4H-SiC, complex of a S-for-C substitution and a Mg-for-Si substitution, 4H polytype, charge state 0, C_3v symmetry
functional: DFT-r2SCAN
mean distance from Mg to 3 C neighbours (for the defect's Mg): 2.024 Å
net spin moment: 0 μB